Calculated properties

Crystal & Symmetry & Method & Remark & Mixing enthalpy with respect to P2/m SrBa$_{2}$PbTe$_{4}$ and P2/m SrCd$_{2}$PbTe$_{4}$ [meV per atom] \\
\hline
SrBaCdPbTe$_{4}$ & No. 2 & SevenNet-l3i5 (machine-learned potential) & doubtful: the cell and its end members may not have kept one structure & 38.09 \\
Sr$_{2}$Ba$_{3}$CdPb$_{2}$Te$_{8}$ & No. 12 & r2SCAN & doubtful: the cell and its end members may not have kept one structure & 38.78 \\
Sr$_{2}$BaCd$_{3}$Pb$_{2}$Te$_{8}$ & No. 12 & LDA & doubtful: it includes the strain energy of another functional's geometry & 51.75 \\